Within hybrid DFT (HSE06), substitutional Sn on an In site with added F near the amorphous HfO2/amorphous In2O3 interface (0.3 Å from interface 1 on the amorphous In2O3 side) (remark: one site in one model; its depth differs with its charge; not checked against measurements) is found to have an E_b(F) referenced to F interstitial 5.8 Å inside a-In2O3, bound > 0, E_F = E_C of a-In2O3 of 0.07 eV.